We ran rev-vdW-DF2 on epsilon-zirconium dihydride and found that its energy of a Fm-3m structure above this one is 0.009 eV/atom.